DFT results

Calculations on cobalt interstitial in amorphous La2Hf2O7 (total cell charge 0, mean over cells of the lowest-energy site) with HSE06 on r²SCAN geometries (remark: not checked against measurements; a learned potential made the glass; the glass settled further in some cells) yield a solution energy (against a free Co atom) of -1.30 eV.
With r2SCAN, we obtain for the point defect Na_i in Ta2AlC in P6_3/mmc (remark: not checked against measurements; it pushes an atom of Al off its site) a solution energy (against bulk Na) of 4.77 eV.
Calculations on Br bound to the N vacancy in Ti2N in P4_2/mnm (Br neighboring 6 Ti, incl. N vacancy formation, μ_Br from HBr with H2 as product, μ_N from pure N) with PBEsol on rescaled r²SCAN geometries (remark: not checked against measurements) yield a solution energy (without zero-point energy) of 6.79 eV and a solution energy (with zero-point energy from r2SCAN) of 6.82 eV.
Calculations on interstitial Al in ZrSi2 in Cmcm with PBEsol on r²SCAN geometries (remark: not checked against measurements) yield a solution energy (against bulk Al) of 2.63 eV.